Simulation summary

Crystal & System & Method & Remark & Result \\
\hline
reaction Ru(C2H5)Cp(CO)2* → Ru(C2H5)(CO)2* + (Cp)* on Ru(0001) precovered with 7.5 NH per nm² & lateral cell area: 1.59 nm² & RPBE//rev-vdW-DF2 & - & energy of the transition state relative to the gas-phase reactant 2.24 eV \\
amorphous Ga$_{2}$O$_{3}$ & O atom (bonded to 3 Ga; to 4 Ga without the defect; 3.44 Å from the defect) at an O vacancy (charge 0; the missing O was bonded to 3 Ga; nearest metals Ga at 1.5 Å, Ga at 1.6 Å, Ga at 2.2 Å, Ga at 3.4 Å and Ga at 3.5 Å) & LAK on r2SCAN geometries & such values missed their lab check; a learned potential made the glass; the sign means little, as η is near 1 & quadrupole coupling C_Q of ¹⁷O 3.97 MHz \\
the gas-phase ion-pair formation e⁻ + ZrS2 → ZrS⁺ + S⁻ + e⁻ & - & CCSD(T)//ωB97X-D3(BJ) & not checked against measurements & thermochemical threshold energy at 0 K 9.99 eV \\
a-InGaZnO (In:Ga:Zn = 1:1:4) & O atom (bonded to 1 In and 3 Zn; 3.93 Å from the defect) at interstitial H (charge -1; as H on metal; nearest metals Zn at 1.6 Å, Zn at 2.0 Å, Zn at 2.5 Å, Zn at 2.7 Å and Zn at 3.1 Å) & r²SCAN & not checked against measurements; a learned potential made the glass; usually not the lowest form at this charge; without the cell's charged background, about 0.2 eV higher per unit of positive charge; with the core hole its sign may differ & initial-state O 1s binding-energy shift (relative to its element's mean in the defect-free film) 0.20 eV; initial-state O 1s binding-energy shift (relative to the same atom without the defect) -0.04 eV \\